Relaxed structures from a DFT study of the reaction SiH3CH3* → CH3* + SiH3* on Si-terminated NbSi2(10-12) precovered with 7.8 CH3 per nm²

They can include metastable forms and reference structures, such as a clean host or a free molecule. Learned potentials proposed many of the starting structures, and made any amorphous part.

A slab (C12H36Nb27Si60), relaxed in rev-vdW-DF2 with the first 45 atoms held:
135
Lattice="14.3393 0 0 -4.658 10.7008 0 0 0 25" pbc="T T F"
Si 10.837 1.617 6
Si 6.56 2.243 6.037
Si -0.275 5.184 6
Si 9.787 5.81 6.037
Si 2.952 8.751 6
Si -1.325 9.377 6.037
Si 13.782 0.504 6.487
Si 2.67 4.071 6.487
Si 5.897 7.638 6.487
Nb 8.364 0.541 6.881
Si 4.105 1.081 6.863
Nb 11.592 4.108 6.881
Si 7.332 4.648 6.863
Nb 0.479 7.674 6.881
Si 10.559 8.215 6.863
Nb 0.284 2.986 7.313
Nb 3.511 6.553 7.313
Nb 6.738 10.12 7.313
Nb 1.702 0.082 7.744
Nb 4.929 3.648 7.744
Nb 8.156 7.215 7.744
Si 9.119 3.031 7.763
Si -1.993 6.598 7.763
Si 1.234 10.165 7.763
Si 12.238 1.901 8.138
Si 1.126 5.468 8.138
Si 4.353 9.035 8.138
Si 6.803 2.023 8.588
Si 2.526 2.649 8.626
Si 10.03 5.59 8.588
Si 5.753 6.216 8.626
Si -1.082 9.157 8.588
Si 8.981 9.783 8.626
Si 9.748 0.911 9.076
Si -1.364 4.478 9.076
Si 1.863 8.045 9.076
Nb 4.331 0.947 9.47
Si 0.071 1.487 9.451
Nb 7.558 4.514 9.47
Si 3.298 5.054 9.451
Nb 10.785 8.081 9.47
Si 6.525 8.621 9.451
Nb 10.589 3.393 9.901
Nb -0.523 6.96 9.901
Nb 2.704 10.526 9.901
Nb 12.004 0.492 10.288
Si 5.071 3.412 10.31
Si 8.32 7.021 10.316
Nb 4.123 7.611 10.337
Si -2.78 10.572 10.349
Nb 0.892 4.051 10.354
Si 8.222 2.29 10.68
Si 11.397 5.857 10.681
Si 0.328 9.419 10.697
Si 2.8 2.444 11.122
Si 4.953 10.225 11.146
Si 1.754 6.661 11.2
Si 12.852 3.028 11.278
Si 5.939 6.005 11.296
Si 9.208 9.589 11.254
Si 5.711 1.292 11.69
Si 8.905 4.915 11.778
Si -2.189 8.523 11.791
Nb 6.777 8.569 11.943
Nb 0.353 1.313 12.045
Nb 3.542 4.889 12.024
Si -0.842 5.489 12.05
Si 10.394 1.922 12.126
Si 2.52 8.995 12.133
Nb 6.57 3.74 12.345
Nb 9.814 7.335 12.384
Nb 3.325 0.283 12.504
Nb 7.977 0.812 12.794
Nb 11.143 4.43 12.814
Nb 0.084 7.95 12.79
Si 12.069 0.359 12.921
Si 4.525 7.788 12.916
Si 1.239 5.29 13.137
Si 7.441 6.364 13.246
Si 4.372 2.669 13.253
Si -3.653 9.878 13.432
Si 1.931 2.765 13.62
Si 8.834 3.119 13.559
Si -2.246 6.725 13.649
Si 1.021 10.281 13.552
Si 5.325 10.017 13.792
H -1.138 4.023 14.129
H 3.856 5.534 14.175
H 11.692 2.97 14.342
C 4.046 6.627 14.35
Si 13.586 1.553 14.368
H 9.364 7.683 14.389
C 9.567 8.785 14.584
H 3.271 0.162 14.732
C 12.714 3.218 14.71
H 8.558 9.211 14.675
H 3.146 7.041 14.818
C -2.274 10.192 14.83
H 7.64 0.855 14.904
C 0.916 6.047 14.882
H 0.74 7.163 14.884
C 6.663 0.277 15.05
H 10.333 4.706 15.038
H 4.857 6.636 15.087
C 9.603 3.86 15.155
C 7.23 6.202 15.163
H 0.026 5.591 15.327
H -1.892 9.262 15.261
C 2.015 3.021 15.542
H 6.671 5.312 15.487
H 6.728 7.102 15.544
H 1.757 0.012 15.57
H 6.024 0.995 15.586
H 1.761 5.905 15.569
H 8.227 6.177 15.627
C -2.15 6.828 15.592
H 10.051 8.742 15.57
H 10.1 3.063 15.727
C 5.543 9.745 15.686
H 2.288 10.149 15.716
H 12.628 3.53 15.763
H 2.838 3.71 15.786
H 8.794 4.279 15.764
H 6.505 9.276 15.941
H 2.218 2.062 16.042
H 1.082 3.433 15.957
H -1.976 5.81 15.971
H 11.217 7.154 15.988
H -1.37 7.479 16.012
H 4.732 9.115 16.086
H 10.145 0.02 16.196
C 13.631 0.884 16.158
H 9.409 10.594 16.315
H 12.595 0.862 16.534
H -0.154 1.606 16.777
